Simulation summary

Compound; Space group; Case; Functional; Remark; Result; experiment
LaBiO₄; C2/c; point defect F_O, 8f (0.16, 0.29, 0.66), at equilibrium with the competing phases the host would decompose into; r2SCAN with HSE06 band edges; further charges may be stable; "energy of formation for net charge +1 with the electron chemical potential at the VBM -1.34 eV; energy of formation for net charge -1 with the electron chemical potential at the VBM 2.61 eV"; -
Ti₀.₃₆₇Hf₀.₆₃₃S₃; P2₁/m; substitutionally disordered alloy; r2SCAN+rVV10; -; formation energy per atom -1.30 eV/atom; -
21R-carborundum; -; point defect Al_C, Wyckoff site 3a, x = 0, y = 0, z = 0.27; r2SCAN with HSE06 band edges; further charges may be stable; "ε(-1/0) − E_v 2.35 eV; E_c − ε(-1/0) 0.38 eV"; "SiC (6H, P63mc): defect level above the valence band = 239 meV, or 0.239 eV (for Al, shallow acceptor); SiC (phase not stated): defect level above the valence band = 201 meV, or 0.201 eV (for Al, acceptor, cubic site)"
AgMnSnS4; Imma; (001) surface, ending in 2 S over 2 Sn and, on the other side, ending in Ag over 2 S; r²SCAN; -; "averaged surface energy E_surf 0.38 J/m2; mean tensile surface stress τ (in-plane average) 0.6 N/m"; -
K2Te; Fm-3m; F on Te's site; r2SCAN+rVV10 with HSE06 band edges; -; "ε(0/+1) − E_v 2.07 eV; E_c − ε(0/+1) 0.93 eV"; -
Nb2PdS6; C2/m; dilute Si solute; r2SCAN+rVV10; it replaces Pd; "ΔH_sol at saturation 1.25 eV; volume change -2.1 Å³ per solute atom"; -
Rb₂KBiF₆ (100); Fm-3m; KBiF₄-terminated, with F beneath and, on the other side, F-terminated, with 2 Rb beneath; r²SCAN; -; mean tensile surface stress τ (in-plane average) 0.6 N/m; -
Ag₂CdGeTe₄ (112); I-4; terminated by 3 Te, with Ag₂CdGe beneath, from the bulk band edges; HSE; -; conduction band minimum below the vacuum level 4.82 eV; -
ZrTi (011); Amm2; Ti-terminated, with Ti and Zr beneath; r²SCAN; -; E_vac − E_F 3.51 eV; -
yttrium monosilicide (100); P2₁/m; terminated by half a layer of Si, with Y, YSi, Y, Si, Si, Y, half a layer of Si and Y₂Si beneath; r²SCAN; -; Si surface-atom displacement along the outward normal, referenced to the slab center -0.12 angstrom; -
TlAu₃O₆; C2/m; -; r2SCAN+rVV10; -; "area-normalized exfoliation energy 34.5 meV/Å²; exfoliation energy E_exf 139 meV/atom; monolayer IP 6.83 eV"; -
zinc-blende gallium(III) arsenide; F-43m; (B_Ga + V_As) complex; HSE; B_Ga–v_As can rearrange into a lower defect; "ε(+1/+3) − E_v 0.11 eV; E_c − ε(+1/+3) 1.23 eV"; -
YPtIn; P-62m; (0001) surface, ending in Pt2In3 over Y3Pt and, on the other side, ending in Y3Pt over Pt2In3; r²SCAN; -; "averaged surface energy E_surf 1.39 J/m2; mean tensile surface stress τ (in-plane average) 1.1 N/m"; -
Ca₃Mo₂O₇ (100); Cc; O-terminated, with Ca beneath; r2SCAN+U; -; "averaged surface energy E_surf 0.91 J/m2; mean tensile surface stress τ (in-plane average) 0.6 N/m"; -
Li2PtH6; Fm-3m; Mg on Li's site, in equilibrium with the phases into which the crystal would decompose; r2SCAN with HSE06 band edges; -; defect formation energy E^f for a mid-gap Fermi level -0.76 eV; -
face-centered cubic elemental tin (100); -; Sn-terminated, with Sn beneath; r²SCAN; -; E_vac − E_F 4.19 eV; Sn (I41/amd): work function = 4.4 eV ((100) face)